Calculations on HfGeO4 (space group No. 141) with DFT (PBEsol) yield a static dielectric constant of 13.9.